DFT results

formula & symmetry & case & method & remark & result & observed \\
\hline
HfW2TiSi4 & Pm & Sc substituting for Ti, 1 in 4 & r2SCAN & - & density of states within about 0.4 eV of the Fermi level 0.447 states/eV per atom & - \\
Co2Sc5Te & Fmmm, orthorhombic & neutral Sc antisite on the Co site, 32-atom simulation cell & r2SCAN & - & density of states within about 0.4 eV of the Fermi level 0.851 states/eV per atom & - \\
Ga3Cu4PtY2 & P-4m2, tetragonal & - & vdW-DF2 & - & density of states within about 0.4 eV of the Fermi level 0.530 states/eV per atom & - \\
Hf2Pd9Sn & P4/mmm & - & r2SCAN & - & density of states within about 0.4 eV of the Fermi level 0.160 states/eV per atom & - \\
Ru5Ta2As & Pbam, orthorhombic & - & r2SCAN & - & density of states within about 0.4 eV of the Fermi level 0.443 states/eV per atom & - \\
TiAl2 & I41/amd & Li substituting for Ti, 1 in 8 & PBEsol & - & density of states within about 0.4 eV of the Fermi level 0.447 states/eV per atom & - \\
AgAuAl & Fmm2 & - & PBEsol & - & density of states within about 0.4 eV of the Fermi level 0.240 states/eV per atom; energy of mixing from Au2Al and Ag2Al in the I4/mmm structure -23.86 meV/atom & - \\
SnPtLa & P31m, trigonal & neutral Sn-site vacancy, 27-atom simulation cell & MGGAC & - & density of states within about 0.4 eV of the Fermi level 0.434 states/eV per atom & - \\
CuTiB & Cmcm, orthorhombic & Ga on the B site, site fraction 1/10 & HSE06 & - & density of states within about 0.4 eV of the Fermi level 0.248 states/eV per atom & - \\
W3Ta2S8Se2 & P1, triclinic & - & r2SCAN & - & density of states within about 0.4 eV of the Fermi level 0.218 states/eV per atom & - \\
Mn2Pt3Ni5 & P4/mmm & - & r2SCAN & - & density of states within about 0.4 eV of the Fermi level 0.824 states/eV per atom; spin polarisation near the Fermi level -47.63 %; largest spin moment on one atom 3.771 μB & - \\
In3Te4 & R-3m, rhombohedral & Cd on the In site (site 1 of 2), site fraction 1/12 & r2SCAN & doubtful & density of states within about 0.4 eV of the Fermi level 0.207 states/eV per atom & - \\
GdFeO3-type bismuth manganese trioxide & - & - & r2SCAN & - & density of states within about 0.4 eV of the Fermi level 0.136 states/eV per atom; spin polarisation near the Fermi level 100 %; largest spin moment on one atom 3.594 μB & BiMnO3 (monoclinic perovskite, C2): ordered moment = 3.2 μB (for Mn, 20 K, neutron powder diffraction) \\
Mn4ZrCaSi4 & P4/mmm, tetragonal & Ga on the Si site (site 2 of 2), site fraction 1/16 & HSE06 & - & density of states within about 0.4 eV of the Fermi level 0.279 states/eV per atom; net spin moment of the cell 61.58 μB; largest spin moment on one atom 4.050 μB & - \\
CdAuCs2O & P-1, triclinic & neutral Au antisite on the Cd site, 30-atom simulation cell & r2SCAN & - & density of states within about 0.4 eV of the Fermi level 0.137 states/eV per atom & - \\
HgPd5P & P4/mmm, tetragonal & - & r2SCAN & - & density of states within about 0.4 eV of the Fermi level 0.382 states/eV per atom & - \\
Al2YbGe2 & P-3m1, trigonal & neutral Al self-interstitial, 30-atom simulation cell & HSE12s & doubtful & density of states within about 0.4 eV of the Fermi level 0.154 states/eV per atom & - \\
Ni6Ti5Mg & C2/m, monoclinic & neutral Mg antisite on the Ti site (site 3 of 3), 24-atom simulation cell & PBEsol & - & density of states within about 0.4 eV of the Fermi level 0.888 states/eV per atom & - \\
Al3Np & Pm-3m, cubic & Zr on the Np site, site fraction 1/8 & PBEsol & not the ground state & density of states within about 0.4 eV of the Fermi level 1.455 states/eV per atom; spin polarisation near the Fermi level 65.52 %; net spin moment of the cell 27.29 μB; largest spin moment on one atom 3.362 μB & - \\
Y2Cu2GeSn & P3m1, trigonal & neutral Sn-site vacancy, 24-atom simulation cell & PBEsol & - & density of states within about 0.4 eV of the Fermi level 0.403 states/eV per atom & - \\
Pt4Rh7Ru & P-3m1, trigonal & - & rMS-RPBEl & - & density of states within about 0.4 eV of the Fermi level 1.384 states/eV per atom & - \\
Pd4Sr2Ge3Si & P-4m2, tetragonal & neutral Sr-site vacancy, 30-atom simulation cell & r2SCAN & - & density of states within about 0.4 eV of the Fermi level 0.498 states/eV per atom & - \\
Ba2Rh3IrSn4 & P-4m2 & - & rev-vdW-DF2 & - & density of states within about 0.4 eV of the Fermi level 0.660 states/eV per atom & - \\
BiGaNi5 & P4/mmm, tetragonal & neutral Bi antisite on the Ni site (12-fold site), 28-atom simulation cell & SOGGA & - & density of states within about 0.4 eV of the Fermi level 0.589 states/eV per atom & - \\
Pt2Cu2RuTa & Imm2, orthorhombic & - & r2SCAN & - & density of states within about 0.4 eV of the Fermi level 0.749 states/eV per atom; highest zone-centre vibration of the computed cell 378.8 cm⁻¹ & - \\
BaMnFeP2 & I-4m2 & - & r2SCAN & doubtful & density of states within about 0.4 eV of the Fermi level 0.403 states/eV per atom; spin polarisation near the Fermi level 66.61 %; largest spin moment on one atom 3.578 μB & - \\
211 MAX phase AlTi2C & - & Hf on the Ti site, site fraction 1/16 & optB86b-vdW & - & density of states within about 0.4 eV of the Fermi level 0.402 states/eV per atom & - \\
ZnIr2Sr & R-3m, rhombohedral & neutral Sr self-interstitial, 32-atom simulation cell & PBEsol & - & density of states within about 0.4 eV of the Fermi level 0.695 states/eV per atom & - \\
In8Y2LaCa & R3m, rhombohedral & - & r2SCAN & - & density of states within about 0.4 eV of the Fermi level 0.530 states/eV per atom; energy of mixing from CaY3In8 and CaLa3In8 in the R3m structure 9.418 meV/atom & - \\
AlTa2C MAX phase & - & Mn on the Al site, 12.5% Mn substitution & SOGGA & - & density of states within about 0.4 eV of the Fermi level 0.372 states/eV per atom; spin polarisation near the Fermi level 0.05 %; net spin moment of the cell 3.096 μB; largest spin moment on one atom 3.081 μB & - \\
Cu5SbAs2Se8 & P1, triclinic & closely spaced impurity pair & PBEsol & - & density of states within about 0.4 eV of the Fermi level 0.368 states/eV per atom; interaction energy of the pair (negative for attraction) -0.914 eV & - \\
trivanadium tetrasulfide & P6_3/m, hexagonal & - & OFR2 & - & density of states within about 0.4 eV of the Fermi level 0.547 states/eV per atom & - \\